Cu1 Hf1 Zr2 (space group #123) by hybrid DFT (HSE06) (remark: without LO-TO splitting) -> highest phonon wavenumber at q = 0 (without LO–TO splitting) 171 cm^-1
Cd1 Hg1 S3 Te2 Zn3 (space group #8) by r2SCANh -> computed minimum direct band gap 1.328 eV
Al1 Si1 Te1 (space group #166) by OFR2 (remark: doubtful: it includes the strain energy of another functional's geometry) -> enthalpy of formation -0.28 eV per atom
In1 Ru3 Ti2 (space group #123) by PET-MAD-S 1.6 (machine-learned potential) -> enthalpy of formation -0.61 eV per atom
Mo1 Ta5 (space group #164) by EAM (force field) (remark: without LO-TO splitting) -> highest phonon wavenumber at q = 0 (without LO–TO splitting) 190 cm^-1
Mo1 V1 (space group #221) by TM -> atomic volume 14.3 Å3/atom
Al1 B1 Cu2 Se4 (space group #82) by DFT (r2SCAN) (remark: without LO-TO splitting) -> highest phonon wavenumber at q = 0 (without LO–TO splitting) 539 cm^-1
ordered BiSe0.5S0.5 (space group #160) by hybrid DFT (HSE06) -> atomic volume 25.8 Å3/atom
Fe2 Mn1 N1 Zn1 (space group #123) by PET-OMat-S (machine-learned potential) (remark: without LO-TO splitting) -> highest phonon wavenumber at q = 0 (without LO–TO splitting) 581 cm^-1
Li1 Na1 Nb2 S6 (space group #25) by vdW-DF3-opt2 -> atomic volume 24.4 Å3/atom
Ga1 H4 In1 Na2 (space group #38), +1.6% uniaxial strain along [001] by PBEsol+D3 -> atomic volume 15.7 Å3/atom
F1 Ni1 O2 (space group #20) by DFT (r2SCAN) -> atomic volume 9.3 Å3/atom